Simulation summary

[HSE] CdZn2O3 [Cc, #9]: ΔEf = -1.34 eV per atom
[r²SCAN] CoZr7O16 [P1, #1]: ΔEf = -3.33 eV per atom
[r2SCAN+rVV10] Ga2AlAsTe3 [Pc, #7]: ΔEf = -0.43 eV per atom
[r2SCANh] Bi8Cd16NbSb7O48 [R3, #146]: ΔEf = -1.44 eV per atom
[HSE06+D3] HgAu2SnTe2Se2 [C2]: ΔEf = -0.11 eV per atom
[r2SCAN+U+rVV10] NiGeTeO6 [P-31c]: ΔEf = -1.44 eV per atom
[r²SCAN] Zr3InC2 MAX phase: ΔEf = -0.92 eV per atom
[HSE] YNbN2 [P63/mmc, #194]: ΔEf = -1.55 eV per atom
[r²SCAN] Ti5CO2N2 [R-3m, #166]: ΔEf = -2.01 eV per atom
[HSE] pyrochlore Pt2In2O7: ΔEf = -1.11 eV per atom
[DFT-LDA] Nb2Mo2AlC3 [P63/mmc, #194]: ΔEf = -0.44 eV per atom
[HSE] Zr8SnGe7O32 [I-4]: ΔEf = -2.64 eV per atom
[r²SCAN] AlZr4N3 [P63/mmc, #194], no spin: ΔEf = -1.59 eV per atom
[r²SCAN] Sc6Co5 [Immm, #71]: ΔEf = -0.21 eV per atom
[PBE0] MgTi8Sn7F48 [Fm-3m, #225]: ΔEf = -3.17 eV per atom
[r²SCAN] WC-type ZrS [P-6m2, #187]: ΔEf = -1.86 eV per atom